DFT results

single Co adatom on 1 ML pseudomorphic Nb/Ta(110)
functional: r2SCAN+rVV10
remark: functionals disagree on its spin; the added element's arrangement is assumed
shortest distance to an Nb atom at the most stable adsorption site: 2.46 Å
adatom height at the lowest-energy site, relative to the outermost atom of the clean surface: 1.76 Å
Bader charge at the most stable site: -0.52 e
absolute Hirshfeld spin moment of the adatom at its most stable site: 1.76 μ_B